First-principles data

crystal, method, remark, normal stiffness [GPa/nm]
bilayer Ag2IF(H2O), r²SCAN+rVV10, this method failed a lab check: normal stiffness, 84.6